When Re substituting for Si (Re_Si) in 4H-SiC (4H crystal, hexagonal (h) silicon lattice site, Q = 0, electron spin 1/2, roughly Cs defect geometry) is calculated with HSE06 (remark: a mean over unlike nuclei or directions), the sum of C atomic spin populations is 0.12 electrons, the sum of Re atomic spin populations is 0.74 electrons and the sum of Si atomic spin populations is 0.14 electrons.